DFT results

double perovskite NaBa2ReO6 | r2SCAN | magnetization M: 0.00 μ_B/atom
NaMn(SO4)F (space group C2/c) | PBEsol | frontier d-band width W: 1.88 eV | magnitude of the largest tight-binding hopping matrix element of the frontier d bands: 0.247 eV | spread in frontier d-orbital energies εd: 1.12 eV
cubic LiScPtSn intermetallic (space group F-43m, No. 216) | PBE | theoretical minimum direct energy gap: 1.37 eV
LuAl2SbTe6 (space group Pm) | HSE06 | theoretical VBM–CBM gap: 1.17 eV
Fe2UO6 (space group P42/mnm) | r2SCAN | magnetization M: 0.00 μ_B/atom
trigonal Rb2TcF6 (rubidium technetium fluoride) (space group P-3m1, No. 164), element: Tc | r²SCAN+U+V (U and V by linear response) | maximum local magnetic moment (r2SCAN+U+V): 1.72 μB
rhombohedral Tl2IBr (space group R-3m, No. 166) | r²SCAN+rVV10 | modulus of elasticity in shear: 7 GPa | Young's modulus: 18 GPa
orthorhombic HgNiF5 (mercury nickel fluoride) (space group Immm, No. 71) | r²SCAN+U | theoretical VBM–CBM gap: 0.00 eV
rhombohedral NiPdF6 (nickel palladium fluoride) (space group R-3, No. 148) | PBE | largest local moment: 1.55 μB | μ0M: 0.23 T | magnetic energy difference ΔE = E_other − EFM (lowest-energy other order): 4 meV per magnetic atom [expt.: saturation moment per atom = 0.177 μB (LiSbF6 type, 4.2 K, magnetization vs 1/H)]
KCuF4 (space group Cmc21) | r²SCAN+rVV10 | theoretical density: 3.66 g/cm^3 | decomposition energy ΔEd (compound minus competing phases): -2 meV atom⁻¹ | atomisation energy per atom: 3.65 eV atom⁻¹
V3Co5Ni4 (space group C2/m) | r2SCAN | V/N: 10.9 Å^3/atom
orthorhombic VCoPt intermetallic (space group Imm2, No. 44) | r2SCAN | bulk modulus: 211 GPa
LiUHf2N4 (space group I4/mmm) | r2SCAN | largest local moment: 1.01 μB | μ0M: 0.00 T | Fermi-level spin polarization magnitude: 0.0 % | magnetic energy difference ΔE = E_other − EFM (lowest-energy other order): -47 meV per magnetic atom
trigonal TeO2 (space group P3_121, No. 152) | r2SCAN | magnetization M: 0.00 μ_B/atom
tetragonal Y2Ir5B4 (yttrium iridium boride) (space group P4/mmm, No. 123) | r2SCAN | theoretical density: 12.80 g/cm^3 | decomposition energy ΔEd (compound minus competing phases): 276 meV atom⁻¹ | atomisation energy per atom: 6.79 eV atom⁻¹ | DOS(EF): 0.40 per eV per atom
antifluorite Mg2C | HSE06 | theoretical VBM–CBM gap: 1.40 eV
AgCuSe (space group Pnma) | r²SCAN+rVV10 | magnetization M: 0.00 μ_B/atom
rhombohedral LiEu2SbO6 (space group R3, No. 146) | r2SCAN | theoretical density: 7.03 g/cm^3 | decomposition energy ΔEd (compound minus competing phases): 89 meV atom⁻¹ | atomisation energy per atom: 5.03 eV atom⁻¹
monoclinic InIr3S6 (indium iridium sulfide) (space group Pc, No. 7) | r2SCAN | bulk modulus: 151 GPa
K2Mn3F12 (space group C2/m) | r²SCAN+U (remark: the magnetic order is undecided) | magnetization M: 0.65 μ_B/atom
monoclinic NaPF6 (space group P2_1/c, No. 14) | HSE06 | theoretical VBM–CBM gap: 10.07 eV
orthorhombic LiVO(PO4) (space group Cmme, No. 67) | r²SCAN+U | volume expansion on Li insertion, relative to the empty host: 5.9 % | V_avg for 100% Li extraction: 3.72 V | average binding energy of the Li atoms: 3.72 eV atom⁻¹ | energy above competing phases after complete Li removal: 17 meV atom⁻¹ | energy above hull after full Li removal: 17 meV atom⁻¹
orthorhombic BaCd2 intermetallic (space group Imma, No. 74) | r2SCAN | E_form: -0.38 eV atom⁻¹
KCdSb (space group P63/mmc) | r2SCAN | V/N: 34.6 Å^3/atom
tetragonal Ac2O2(NO3)I (space group P4bm, No. 100) | r²SCAN+rVV10 | integrated intensity of the strongest infrared band: 1478 km/mol per formula unit | summed intensity of all IR-active modes per unit volume: 39.13 km/mol per Å³ | ratio of strongest-line to total infrared intensity (I_max/I_tot): 23 % | maximum phonon frequency ω_max at the Gamma point (no NAC): 1545 1/cm
monoclinic Pd2S3Cl (space group C2/m, No. 12) | HSE06 | theoretical minimum direct energy gap: 1.27 eV
CsPbF3 (space group R3c) | PBE0 | theoretical VBM–CBM gap: 5.47 eV
CaMnGe (space group P4/nmm) | a test of r²SCAN's magnetic order (no splitting calculated) | HSE06 mean altermagnetic band splitting: 0.000 eV
Be2CrF6 (space group P21/c) | r²SCAN+U+rVV10 (remark: the magnetic order is undecided) | magnetization M: 0.44 μ_B/atom
Ruddlesden-Popper SrGd2Al2O7 | PBE | theoretical minimum direct energy gap: 2.96 eV
monoclinic CaSmNiFeO6 (space group Pc, No. 7) | r²SCAN+U (remark: 4f moments left out) | magnetization M: 0.50 μ_B/atom
tetragonal RbSn intermetallic (space group P4_2/nnm, No. 134) | r2SCAN | E_form: -0.18 eV atom⁻¹